With vdW-DF-C09, we obtain for cubic aluminum nitride (AlN) in Fm-3m, no. 225 (pressure: 3 GPa) an enthalpy relative to the wurtzite phase of 37.30 meV/atom.